formula; symmetry; system; functional; remark; result
MgO; Fm-3m, cubic; complex formed by Ga substituting for Mg and a Mg monovacancy, charge +1, spin 1, about C2v symmetry, nucleus: Ga with 6 O at 1.97 to 2.10 Å, part of the defect, 3.57 Å from the atom with the most spin; DD-PBE0 on HSE06 geometries; the isotropic part lacks core polarization; "isotropic hf interaction constant a of ⁶⁹Ga -1.70 MHz; dipolar hyperfine coupling T(⁶⁹Ga) (A∥ = A_iso + 2T) 0.21 MHz"
Ni 6-mer on Si(111) with a complete CH3 termination of one CH3 on every top Si atom; -; most stable configuration found, no reaction with the surface; r²SCAN+rVV10; "this method missed its lab check; an atom lies within the surface; may include a change of the surface itself; the lowest form lies wholly beneath the top layer; a much lower form may have been missed; a larger cell may hold a lower, longer shape; the flat form isn't level"; "cluster binding energy per atom vs. separated adatoms on the surface (positive = bound) 0.31 eV; detachment energy of one atom to an isolated adatom 0.57 eV"
NH3* → NH2* + H* on Rh(211) precovered with 9.4 NH/nm²; -; supercell area of 1.07 nm²; optB88-vdW//rev-vdW-DF2; not checked against measurements; reaction energy for separately adsorbed reactants and products 0.13 eV
polar orthorhombic (Pca21) HfO2 with Sn on 6.25% of the cation sites; -; clamped to the polar phase's (001) plane at -2% biaxial strain, in its own lowest orientation, one quasi-random Hf30Sn2O64 cell; HSE06 on r²SCAN+rVV10 geometries; not checked against measurements; "energy of the highest filled state with respect to the polar Pca2_1 film's, with the anions as the alignment reference -0.06 eV; conduction-band offset relative to the polar Pca21 film (anion-aligned) -0.16 eV"
Si-Si cleavage reaction between F⁻(aq) and the SiF3-SiH(SiH3)2 cluster model of silicon; -; 1 M etchant, 3 more waters treated explicitly, associative channel, distinct from the lowest-lying path found; ωB97M-V/C-PCM//B3LYP-D4; "this method missed its lab check; rough, as a constrained structure stands in for a saddle"; activation free energy at 25 °C (largest rise from the reactants or any earlier minimum) 54.8 kJ mol⁻¹
zinc blende AlN with Ga on 8.33% of the cation sites and La on 8.33% of the cation sites; -; stress-free, one quasi-random Al40Ga4La4N48 cell; r²SCAN+rVV10; -; "Al effective coordination number 4.0; mean Al bond length 1.904 Å; La effective coordination number 4.0; mean La bond length 2.302 Å; Ga effective coordination number 4.0; mean Ga bond length 1.965 Å"
single tungsten adatom on Ta(110) whose surface layer is a quarter Ag; -; -; r²SCAN+rVV10; the added element's arrangement is assumed; energy change on swapping places with a surface atom -2.971 eV
Pd2Al3; P-3m1, trigonal; O interstitial, displacing one Pd atom from its lattice site; PBEsol + defect scattering theory; "not checked against measurements; less reliable, as a host atom has left its site"; Δρ0,avg/c in the dilute limit 27.9 μΩ cm per at.%